Compound, Symmetry, Functional, Result
AgBr₆RbTi, P312, r2SCAN+rVV10, enthalpy of formation -1.25 eV per atom
GaNbPt, P6₃/mmc, r2SCAN, interband contribution to ε_2 at 0.5 eV 39; interband contribution to ε_2 at 0.75 eV 33; interband contribution to ε_2 at 1 eV 35; interband contribution to ε_2 at 1.25 eV 40; interband contribution to ε_2 at 1.5 eV 28; interband contribution to ε_2 at 2 eV 18
Ba4Fe3MoO12, P4/mmm, r2SCAN+U, atomic volume 13.0 A^3/atom
CaLiO₉P₃, P1̄, r2SCAN, first-order pressure coefficient of the electronic gap 63.2 meV/GPa; calculated V(dE_g/dV) -3.16 eV; calculated rate of change of the minimum vertical gap with the natural logarithm of volume -3.55 eV; bulk modulus 50.0 GPa